Simulation summary

With r²SCAN+rVV10, we obtain for Ba2AuP7 [P2_1/m, No. 11] a formation energy per atom of -0.6 eV/atom.
With PBEsol, we obtain for SrInN [P4/nmm] a formation energy per atom of -0.5 eV/atom.
With r2SCAN, we obtain for ordered Mg0.5Cd0.5CO3 [P-1, No. 2] a formation energy per atom of -1.8 eV/atom.
With r2SCAN, we obtain for K2WO4 [C2/m, No. 12] a formation energy per atom of -2.4 eV/atom. When K2WO4 (C2/m) is measured, the formation enthalpy is -1581 kJ/mol.
With PBEsol, we obtain for Li5MgSi2 [P-4m2, No. 115] a formation energy per atom of -0.3 eV/atom.
Calculations on CaMgIn6 [Fm-3m] with PBEsol yield a formation energy per atom of -0.2 eV/atom.
Calculations on AcH3 [P6_3/m, No. 176] with r²SCAN+rVV10 yield a formation energy per atom of -0.6 eV/atom.
Calculations on antifluorite Rh2As with r2SCAN yield a formation energy per atom of -0.5 eV/atom.
With r2SCAN, we obtain for α-Zn3P2 a formation energy per atom of -0.3 eV/atom. In the lab, it shows a formation enthalpy of -39.5 kcal/mol (tetragonal, 298 K, from red phosphorus).
Calculations on Hf2Ni2Bi3 [R3m, No. 160] with r2SCAN yield a formation energy per atom of -0.3 eV/atom.
Calculations on MgHgIn [P4mm] with r2SCAN yield a formation energy per atom of -0.1 eV/atom.
Calculations on ordered In0.5Al0.5Te [R3m, No. 160] with HSE06+D3 yield a formation energy per atom of -0.4 eV/atom.